DFT results

Calculations on GaIn5NAs5 (Cm) (uniaxially strained by +1.5% along [001]) with DFT-PBEsol yield a longest center-to-vertex distance in the N coordination polyhedron of 1.987 Å and an average strain perpendicular to the loading direction of -0.493 %.